First-principles data

Compound & Space group & Case & Method & Remark & Result \\
\hline
Si & - & $\mathrm{V_{Si}}$–$\mathrm{Sb_{Si}}$ center, charge -2, spin 1/2, about D3d symmetry, nucleus: Sb with 6 Si at 2.82 to 2.83 Å, part of the defect, 2.82 Å from the atom with the most spin & PBEsol on HSE06 geometries & probably depends on the cell's size; sensitive to the k-mesh; the isotropic part lacks core polarization; in a test radical the isotropic part was over 25% off the all-electron value & ¹²¹Sb Fermi contact hyperfine constant 3492 MHz; ¹²¹Sb dipolar hyperfine coupling T (A∥ = a$_{iso}$ + 2T) -1.68 MHz \\
an isolated pair of neutral Cl and Mo atoms & - & lowest electronic state found, relative to the separate atoms & scalar-relativistic ωB97M-V & not checked against measurements & two-body interaction energy at 2 Å separation -2.969 eV \\
a-SiO$_{2}$ with a surface OH coverage of 4.1 per nm² & - & reaction O-H* + Hf(MeCp)2Me(OMe) → O-Hf(MeCp)2Me* + MeOH (Hf(MeCp)2Me(OMe) = methoxo(methyl)bis(methylcyclopentadienyl)hafnium) at a full inhibitor layer of bis(dimethylamino)dimethylsilane (bound by SiMe2(NMe2)2 + H* → SiC4H12N* + C2H7N; 2.1 per nm²), lateral cell area 1.45 nm², under 10 Pa of gas & transition-state theory on optB88-vdW//r2SCAN+rVV10 & not checked against measurements; one patch of a glass that a learned potential made; the slab has a lower form; with estimated vibrations & log10 of the rate constant from the adsorbed state in s⁻¹ at 250 °C -6.6 \\
C40 VSi2(0001) / 4 atomic planes of hcp Ru(0001) / C40 VSi2(0001) junction & - & bottom layer first, 1, 3 and 1 surface cells matched in that order, strain at most 2.2%, close-packed rows parallel & r2SCAN & an idealized interface & net areal charge density σ$_{Bader}$ of the lower VSi$_{2}$ 3.7 e/nm²; net areal charge of the Ru from Bader (QTAIM) partitioning -8.9 e/nm²; Bader-partitioned net charge per unit area of the upper VSi$_{2}$ 5.2 e/nm² \\
reaction of the HF$_{2}$⁻ anion with In(OH)$_{2}$(H$_{2}$O)–AsH$_{2}$ (model compound for InAs) that cleaves the In–As linkage in water & - & extra explicit waters: 3, etchant: 1 M, path: new group binds to the metal first & PBE0-D3(BJ)/SMD//B3LYP-D4 & this method missed its lab check; includes the metal's uptake of water; the metal may hold too few waters & G(INT3) − G(separated reactants) at 25 °C with the bond intact and a new non-water group bound to the metal 24.1 kJ/mol; ΔG(TS4) vs. separated reactants (In–As cleavage, 25 °C) 36.0 kJ/mol; G(product complex) − G(separated reactants) at 25 °C 30.9 kJ/mol \\
calcium and niobium co-doped GaN, rocksalt phase, at 4.17% and 2.08% of the cation sites, respectively & - & zero stress, one Ga$_{45}$Ca$_{2}$NbN$_{48}$ special quasirandom structure (SQS) & r2SCAN+rVV10 & - & mean Ga charge state from Bader partitioning, positive for electron loss 1.74 e; mean Nb charge state from Bader partitioning, positive for electron loss 2.52 e; mean Ca charge state from Bader partitioning, positive for electron loss 1.43 e; mean N charge state from Bader partitioning, positive for electron loss -1.75 e \\
unmodified copper (100) & - & ordered monolayer of the alkyne C20H38 (R-C≡CH → RCC* + ½ H2, R = octadecyl), packing density 3.94 molecules/nm², 1 per supercell & r2SCAN+rVV10 on rev-vdW-DF2 geometries & not checked against measurements & reaction energy per molecule relative to the uncoated surface and gas-phase molecules (negative = favorable) -2.92 eV; work function of the surface without the monolayer 4.66 eV \\
monoclinic HfO$_{2}$ & P2$_{1}$/c & $\mathrm{C_{i}}$ defect, charge -1, spin 1/2, about C1 symmetry, nucleus: Hf with 7 O at 2.11 to 2.31 Å and 1 C at 2.17 Å, 2.17 Å from the atom with the most spin & DD-PBE0 on HSE06 geometries & this charge is never the stable one; the isotropic part lacks core polarization & A$_{iso}$(¹⁷⁷Hf) 6.31 MHz; dipolar ¹⁷⁷Hf hyperfine coupling constant T (A∥ = a$_{iso}$ + 2T) 2.49 MHz \\
a-In-Ga-O (cation ratio In:Ga = 1:2) & - & O atom (bonded to 3 In and 1 Ga; 3.44 Å from the defect) at an O vacancy (charge +2; the missing O was bonded to 2 In and 1 Ga; nearest metals Ga at 2.1 Å, In at 2.4 Å, In at 2.7 Å, Ga at 3.0 Å and Ga at 3.4 Å) & r2SCAN & such values missed their lab check; a learned potential made the glass & ¹⁷O quadrupolar coupling constant C_Q 2.00 MHz; EFG asymmetry parameter η 0.86 \\
the reaction AlH3* → AlH2* + H* on Al-terminated Al3Ta(110) & - & - & harmonic transition-state theory on rev-vdW-DF2 & this method missed its lab check on barriers & 200 °C forward rate constant, log10(k/s⁻¹) 6.5; 300 °C forward rate constant, log10(k/s⁻¹) 7.8; 400 °C forward rate constant, log10(k/s⁻¹) 8.8; base-10 logarithm of the reactive sticking coefficient at 300 °C 0.0 \\
cyclo[CH(O)CHCH$_{2}$CHCHCH]* + O* → cyclo[CH(O)CHCHCHCHCH]* + OH* on Ir(111) & - & - & harmonic transition-state theory on optB88-vdW//rev-vdW-DF2 & the same calculation in rev-vdW-DF2 missed its lab check on barriers & log10(k$_{f}$/s⁻¹) at 200 °C, per site at unit coverages -1.9; log10(k$_{f}$/s⁻¹) at 300 °C, per site at unit coverages 0.8; log10(k$_{f}$/s⁻¹) at 400 °C, per site at unit coverages 2.7; log10 k$_{b}$ (s⁻¹ per site, unit coverages) at 300 °C 0.7 \\
bare Ru(0001) slab & - & tricarbonyl(trimethylenemethane)ruthenium adsorbed on a full inhibitor layer of benzotriazole (bound by benzotriazole → C6H5N3*; 1.9 per nm²), lateral cell area 1.57 nm², under 10 Pa of gas & transition-state theory on rev-vdW-DF2//r2SCAN+rVV10 & not checked against measurements; with estimated vibrations & log10 θ$_{eq}$ of the intact molecule at 250 °C, neglecting reactions -8.1 \\
F in place of O at the 180° domain wall on (010) in polar orthorhombic (Pca21) HfO2 & - & with the tetragonal pattern reversed and the polar layers in register, which is locally Pbca, charge +1, defect at (0.25, 0.25, 0.25) of the non-polar parent's cell, 4-fold O site, one defect per 53 Å² of wall, wall moving with oxygen crossing the cation plane & r2SCAN+rVV10 & not checked against measurements; uncorrected for its images' field, which can attract the wall & activation energy for the domain wall to step through the defect (easier direction) 0.929 eV; activation energy for the domain wall to step through the defect (harder direction) 0.951 eV; overall energy barrier for the domain wall to pass the defect, easier direction 0.966 eV; overall activation energy for the domain wall to cross the defect, harder direction 0.966 eV \\
Si2=N• dangling bond near the Si$_{3}$N$_{4}$/polar GaN interfaces & - & 1.8 Å into the amorphous Si3N4 from interface 2, the N face, (000-1), of GaN against Si3N4, total charge 0, reaction: among the atoms of N• + H2, a step that breaks N-H and N-H and forms N-H & r2SCAN + harmonic transition-state theory & one path at one site in one model; a more direct path may be much lower; more than one step, with one saddle converged; the products have a lower arrangement; only H's modes are counted; no tunnelling; not checked against measurements & factor by which the reverse reaction is faster with hydrogen than with deuterium at 125 °C 1.2; factor by which the reverse reaction is faster with hydrogen than with deuterium at 400 °C 1.3 \\
a-InGaZnO$_{4}$ obtained at a quenching rate of 3 K ps⁻¹ & - & In atom (bonded to 5 O at 2.10 to 2.35 Å), pristine, quenched model 7 & r2SCAN & such values missed their lab check, which had only other elements; a learned potential made the glass; the sign means little, as η is near 1 & C_Q (e²qQ/h) of ¹¹⁵In 159 MHz; EFG asymmetry parameter η 0.96 \\
amorphous Zr2Al2O7 & - & reaction Zr-O + H2O → Zr-OH + H-O of one molecule with one Zr-O bond, at one 1.97 Å bond picked for a low product, with the attacked Zr bonded to 6 O, and the leaving O to 3 Zr at angles of 104° and 146° to the bond & PBE0-D3(BJ) on r2SCAN+rVV10 geometries & the same calculation in r2SCAN+rVV10 missed its lab check on reaction energies; a learned potential made the glass; other bonds change too; the search is unsure in glasses with a metal; the molecule splits at another bond first; the attacked bond doesn't fully break & reaction energy ΔE referenced to the isolated molecule and the bare glass, negative if favorable -0.86 eV \\
cubic C & Fd-3m & $\mathrm{Ga_{C}}$ defect, spin state with total moment 2 μB for defect charge +1 and 1 μB for defect charge 0 & HSE06 & such values missed their lab check & E$_{rel}$ (q = +1, from the q = 0 geometry) 0.18 eV; Huang–Rhys factor S for relaxation in charge state +1 from the geometry of charge state 0 2.7; effective phonon energy ħΩ in charge state +1, along the +1/0 configuration coordinate 67 meV; E$_{rel}$ (q = 0, from the q = +1 geometry) 0.23 eV; Huang–Rhys factor S for relaxation in charge state 0 from the geometry of charge state +1 2.8; effective phonon energy ħΩ in charge state 0, along the +1/0 configuration coordinate 81 meV \\
bare Mo(110) slab & - & reaction MoO2Cl2 → MoO2Cl* + Cl* at a full inhibitor layer of hexafluoroacetylacetone (enol) (bound by Hhfac → C5HO2F6* + ½ H2; 2.6 per nm²), simulation cell cross-section 1.54 nm² & optB88-vdW//r2SCAN+rVV10 & not checked against measurements; other bonds change too & energy change of reaction from isolated reactants to adsorbed products -2.10 eV \\
C monomer on bare TiC(100) & - & - & transition-state theory on r2SCAN+rVV10 & this method missed its lab check on barriers & hop frequency per pathway in the easiest direction at 25 °C 4.5e-09 s⁻¹; hop frequency per pathway in the easiest direction at 100 °C 0.00010 s⁻¹; hop frequency per pathway in the easiest direction at 250 °C 10 s⁻¹; hop frequency per pathway in the easiest direction at 400 °C 6300 s⁻¹ \\
layered hexagonal (held flat) Al0.75Sc0.25N with B on 8.33% of the cation sites & - & clamped to the wurtzite phase's (0001) plane at +1% biaxial strain, one quasi-random Al32Sc12B4N48 cell & HSE06 on r2SCAN+rVV10 geometries & not checked against measurements & highest occupied level with respect to that of the wurtzite film, using the anions for alignment 0.28 eV; E$_{CBM}$ − E$_{CBM}$(wurtzite film), aligned at the anions -0.09 eV \\
amorphous In-Zn oxide (In:Zn = 1:1) & - & O atom (bonded to 4 In at 2.15 to 2.32 Å), defect-free, quenched sample 1 & r2SCAN & such values missed their lab check; a learned potential made the glass & ¹⁷O quadrupolar coupling constant C_Q -2.98 MHz; EFG asymmetry parameter η 0.69 \\
gas-phase dissociation HfCpMe2⁺ → HfMe2⁺ + Cp & - & - & ωB97M-V//ωB97X-D3(BJ) & not checked against measurements & D(0 K) 4.95 eV \\
isolated neutral Mn–Ag diatomic system & - & lowest electronic state found, relative to the separated-atom limit & scalar-relativistic LDA & not checked against measurements & two-body interaction energy at 2 Å separation -0.463 eV; two-body interaction energy at 2.2 Å separation -1.414 eV; two-body interaction energy at 2.4 Å separation -1.670 eV \\
Ru(chd)(CO)3 adsorbed on Ru/Si-terminated CsCl-type RuSi(110) & - & chd: 1,3-cyclohexadiene & detailed balance with unit sticking on optB88-vdW//rev-vdW-DF2 & the same calculation in rev-vdW-DF2 missed its lab check on binding energies & log10 of the desorption rate constant in s⁻¹ at 200 °C 10.1; log10 of the desorption rate constant in s⁻¹ at 300 °C 11.4; log10 of the desorption rate constant in s⁻¹ at 400 °C 12.3 \\